crystal	case	theory	remark	result
Zr + Zr system (two neutral atoms in free space)	pair energy minus the sum of the isolated-atom energies, lowest state found	scalar-relativistic r2SCAN	not checked against measurements	interatomic potential energy U(r) at r = 0.8 Å 492.2 eV; interatomic potential energy U(r) at r = 0.9 Å 310.2 eV
free pair of neutral zirconium and thallium atoms	pair energy minus the sum of the isolated-atom energies, lowest state found	scalar-relativistic ωB97M-V	not checked against measurements	interatomic potential energy U(r) at r = 0.8 Å 725.0 eV; interatomic potential energy U(r) at r = 0.9 Å 443.8 eV; interatomic potential energy U(r) at r = 1 Å 279.4 eV
free pair of neutral carbon and manganese atoms	pair energy minus the sum of the isolated-atom energies, lowest state found	scalar-relativistic ωB97M-V	not checked against measurements	interatomic potential energy U(r) at r = 0.35 Å 884.3 eV; interatomic potential energy U(r) at r = 0.4 Å 634.7 eV; interatomic potential energy U(r) at r = 0.45 Å 465.4 eV; interatomic potential energy U(r) at r = 0.5 Å 342.0 eV; interatomic potential energy U(r) at r = 0.6 Å 183.3 eV; interatomic potential energy U(r) at r = 0.7 Å 99.49 eV
an isolated pair of neutral Cl and Ar atoms	lowest electronic state found, relative to the separate atoms	scalar-relativistic LDA	not checked against measurements	interatomic potential energy U(r) at r = 0.15 Å 10745.7 eV; interatomic potential energy U(r) at r = 0.2 Å 6167.8 eV; interatomic potential energy U(r) at r = 0.25 Å 3915.7 eV; interatomic potential energy U(r) at r = 0.3 Å 2708.9 eV; interatomic potential energy U(r) at r = 0.35 Å 1884.8 eV; interatomic potential energy U(r) at r = 0.4 Å 1336.2 eV
free pair of neutral nitrogen and zirconium atoms	pair energy minus the sum of the isolated-atom energies, lowest state found	scalar-relativistic CCSD(T)	not checked against measurements	interatomic potential energy U(r) at r = 0.7 Å 202.5 eV; interatomic potential energy U(r) at r = 0.9 Å 65.31 eV; interatomic potential energy U(r) at r = 1 Å 35.15 eV; interatomic potential energy U(r) at r = 1.1 Å 17.59 eV; interatomic potential energy U(r) at r = 1.2 Å 7.227 eV; interatomic potential energy U(r) at r = 1.3 Å 1.050 eV
free pair of neutral helium and gallium atoms	pair energy minus the sum of the isolated-atom energies, lowest state found	scalar-relativistic MP2	not checked against measurements	interatomic potential energy U(r) at r = 0.7 Å 52.42 eV; interatomic potential energy U(r) at r = 0.8 Å 32.39 eV; interatomic potential energy U(r) at r = 0.9 Å 20.32 eV; interatomic potential energy U(r) at r = 1 Å 13.02 eV; interatomic potential energy U(r) at r = 1.1 Å 8.568 eV; interatomic potential energy U(r) at r = 1.2 Å 5.801 eV
an isolated pair of neutral Cs atoms	lowest electronic state found, relative to the separate atoms	scalar-relativistic Hartree-Fock	not checked against measurements	interatomic potential energy U(r) at r = 1.4 Å 104.0 eV; interatomic potential energy U(r) at r = 1.5 Å 77.98 eV; interatomic potential energy U(r) at r = 1.6 Å 59.05 eV; interatomic potential energy U(r) at r = 1.8 Å 33.63 eV; interatomic potential energy U(r) at r = 2 Å 19.32 eV; interatomic potential energy U(r) at r = 2.2 Å 11.35 eV
Ca + Ca system (two neutral atoms in free space)	pair energy minus the sum of the isolated-atom energies, lowest state found	scalar-relativistic Hartree-Fock	not checked against measurements	interatomic potential energy U(r) at r = 1.8 Å 9.908 eV; interatomic potential energy U(r) at r = 2 Å 6.364 eV; interatomic potential energy U(r) at r = 2.2 Å 4.373 eV; interatomic potential energy U(r) at r = 2.4 Å 3.102 eV; interatomic potential energy U(r) at r = 2.6 Å 2.109 eV; interatomic potential energy U(r) at r = 2.8 Å 1.398 eV
free pair of neutral helium and calcium atoms	pair energy minus the sum of the isolated-atom energies, lowest state found	scalar-relativistic r2SCAN	not checked against measurements	interatomic potential energy U(r) at r = 2 Å 0.728 eV; interatomic potential energy U(r) at r = 2.2 Å 0.521 eV; interatomic potential energy U(r) at r = 2.4 Å 0.395 eV; interatomic potential energy U(r) at r = 2.6 Å 0.304 eV; interatomic potential energy U(r) at r = 2.8 Å 0.232 eV; interatomic potential energy U(r) at r = 3 Å 0.173 eV
free pair of neutral sulfur and copper atoms	pair energy minus the sum of the isolated-atom energies, lowest state found	scalar-relativistic MP2	not checked against measurements	interatomic potential energy U(r) at r = 0.6 Å 506.3 eV; interatomic potential energy U(r) at r = 0.7 Å 278.3 eV; interatomic potential energy U(r) at r = 0.8 Å 157.4 eV; interatomic potential energy U(r) at r = 0.9 Å 93.04 eV; interatomic potential energy U(r) at r = 1 Å 57.03 eV; interatomic potential energy U(r) at r = 1.1 Å 35.46 eV
an isolated pair of neutral S and Te atoms	lowest electronic state found, relative to the separate atoms	scalar-relativistic CCSD(T)	not checked against measurements	interatomic potential energy U(r) at r = 1 Å 143.9 eV; interatomic potential energy U(r) at r = 1.1 Å 97.53 eV; interatomic potential energy U(r) at r = 1.2 Å 65.81 eV; interatomic potential energy U(r) at r = 1.3 Å 43.39 eV; interatomic potential energy U(r) at r = 1.4 Å 27.51 eV; interatomic potential energy U(r) at r = 1.5 Å 16.44 eV
free pair of neutral helium and gold atoms	pair energy minus the sum of the isolated-atom energies, lowest state found	scalar-relativistic MP2	not checked against measurements	interatomic potential energy U(r) at r = 2.4 Å 0.169 eV; interatomic potential energy U(r) at r = 2.6 Å 0.087 eV; interatomic potential energy U(r) at r = 2.8 Å 0.041 eV